Calculations on Rb2WI6 (Fm-3m) with PET-OMat-S (machine-learned potential) yield a longitudinal acoustic velocity (polycrystalline average) of 1.770 km/s, a polycrystalline transverse sound velocity of 0.999 km/s and an elastic Debye temperature θ$_D$ of 93.91 K.
With r2SCAN, we obtain for ScBiAl2O6 (P4/mmm) a cell volume per atom of 10.0 A^3/atom.
With PBEsol, we obtain for monoclinic TiSi$_2$O$_6$ (C2/c) an electron band mass of 7.50 m_0.
With WC, we obtain for monoclinic AlTaP$_2$Cl$_2$ (P2/m) (remark: doubtful) an average DOS within approximately ±0.2 eV of the Fermi level of 0.485 states/eV per atom.
Calculations on orthorhombic SnCdSSe (Pmm2) with revPBE yield an electron band mass of 0.36 m_0.
With PBE, we obtain for rhombohedral titanium orthosilicate (R$\bar{3}$m) (at 2 GPa) an electron band mass of 1.25 m_0.
With r2SCAN, we obtain for orthorhombic ZrTa$_3$Si$_4$ (Pmm2) (remark: doubtful: it includes the strain energy of another functional's geometry) a ΔH$_f$ of -0.28 eV atom⁻¹.
When In3La (Pm-3m) is measured, the Debye temperature is 168.5 K (calorimetric, from lattice specific heat above 20 K). Calculations on cubic In$_3$La (Pm$\bar{3}$m) with r2SCAN yield a c$_{33}$ of 92.82 GPa, a c$_{44}$ of 32.88 GPa, a Voigt-Reuss-Hill Poisson ratio ν$_{VRH}$ of 0.262, a longitudinal acoustic velocity (polycrystalline average) of 3.605 km/s, a polycrystalline transverse sound velocity of 2.049 km/s and an elastic Debye temperature θ$_D$ of 225.8 K.
Calculations on tetragonal ZnGeSn$_2$N$_4$ (I$\bar{4}$) with CHGNet 0.3.0 (machine-learned potential) yield a cell volume per atom of 14.2 A^3/atom.
Calculations on L12-ordered CoPd$_3$ (on the lattice of Pd3Ir) with PBE yield a degree of spin polarisation around E$_F$ of -69.92 %, a Voigt–Reuss–Hill shear modulus of 54.98 GPa, a Hill-averaged Young's modulus of 145.6 GPa, a c$_{11}$ of 181.5 GPa, a c$_{12}$ of 116.4 GPa and a c$_{44}$ of 78.07 GPa.
Calculations on hexagonal AuPd$_4$In$_3$ (P$\bar{6}$m2) (at 5 GPa) with PBE yield an average DOS within approximately ±0.2 eV of the Fermi level of 0.636 states/eV per atom.
With PET-OMat-S (machine-learned potential), we obtain for hexagonal Ta$_6$AlSiC$_4$ (P$\bar{6}$m2) a ΔH$_f$ of -0.59 eV atom⁻¹.